First-principles data

According to r2SCAN+rVV10, P42/nmc tetragonal Hf0.5Zr0.5O2 containing 6.25% lanthanum and 6.25% tantalum on the metal sites (polar-phase (001) in-plane lattice, ε∥ = -2%, this phase in its lowest-energy epitaxial orientation, single quasirandom Hf14Zr14La2Ta2O64 supercell) has a density of 8.388 g/cm³ and an effective polar phonon frequency of 193 cm-1.

At the RPBE on rescaled r2SCAN cells level, amorphous W36Si14N50 (without spin) (remark: not checked against measurements; a learned potential made the glass) shows a density of 10.31 g/cm³.

According to r2SCAN+rVV10, Sc,P-codoped polar orthorhombic HfO2 (Pca2₁) with 9.38% Sc and 9.38% P on the cation sites (0 GPa, Hf26Sc3P3O64 quasirandom supercell, single configuration) has a density of 9.188 g/cm³ and an effective polar phonon frequency of 293 cm-1.

At the PBEsol level, Si randomly substituted for V in vanadium disilicide (VSi2) [P6222] (defect-to-lattice-site ratio 5.8:100, corresponding to 17% of the vanadium positions) shows a density of 4.49 g/cm³ and a volume change from the perfect crystal with as many sites (uncertain by 0.5 points or more) of 1.9 %.

At the PBEsol level, amorphous Ru65P35 (melt-quenched) (remark: a learned potential made the glass) shows a density of 9.38 g/cm³.

According to PBEsol, non-crystalline Co20Al80 (quenched from the melt) (remark: a learned potential made the glass) has a density of 3.72 g/cm³.

At the rev-vdW-DF2 level, solid Fe(C7H7O)2 (C7H7O has SMILES CC([O-])=C1C=CC=C1) (molecular crystal, space group P21/c, 4 formula units per primitive cell) shows a density of 1.640 g/cm³, a lattice constant along the unique axis of 12.800 Å and a lowest optical phonon wavenumber at Γ of 23 cm-1.

According to r2SCAN+rVV10, Gd-doped monoclinic HfO2 (P21/c) with Gd on 6.25% of cation sites and charge-compensating vacancies on 1.56% of O sites (polar-phase (001) in-plane lattice, ε∥ = 0%, this phase in its lowest-energy epitaxial orientation, single quasirandom Hf30Gd2O63 supercell) has a density of 10.029 g/cm³ and an effective polar phonon frequency of 343 cm-1.